Q: What does r²SCAN give for orthorhombic ordered BaGe0.5Si1.5 [Fmmm, orthorhombic]?
A: The average volume per atom is 26 A^3/atom.

Q: What does r²SCAN give for monoclinic Pa2CTe2 [C2/m, monoclinic]?
A: The net magnetic moment μ is 0.0 μB per atom.